{"compound": "CsTlTiF6", "space_group": "P3m1, No. 156", "method": "DFT (PBEsol)", "theoretical energy band gap [eV]": 4.1}
{"compound": "WSeTe", "space_group": "R3m", "system": "sheet, 1 layer", "method": "PBE+D3(BJ)", "energy of cleavage [J/m²]": 0.6}
{"compound": "Ru2PtNi", "space_group": "C2/m", "system": "(010) surface, 4.0 Å film", "method": "SevenNet-l3i5 (machine-learned potential)", "specific surface energy [J/m²]": 2.1}
{"compound": "HfSi2N4", "space_group": "I-42d, No. 122", "method": "PET-OMat-S (machine-learned potential)", "E_f [eV/atom]": -1.2}